At the r2SCAN level, K2OsO2Cl4 (space group I4/mmm) shows a theoretical VBM–CBM gap of 2.07 eV.